Computed values

crystal; space group; system; functional; result
spinel cadmium ferrite; -; -; r²SCAN+U and HSE06; "strongest infrared line wavenumber 297 cm^-1; band strength A of the most intense IR absorption 2817 km/mol; total infrared absorption intensity 5919 km/mol; maximum polar-mode LO frequency ωLO 620 cm^-1"
ScKTeSe; R3m, no. 160; at a temperature of 300 K; r²SCAN+rVV10; "a-axis lattice thermal conductivity of a single 100 nm grain 3.4 W/m-K; κL along b in a single 100 nm grain 3.4 W/m-K; grain-interior phonon thermal conductivity parallel to c at 100 nm grain size 2.0 W/m-K"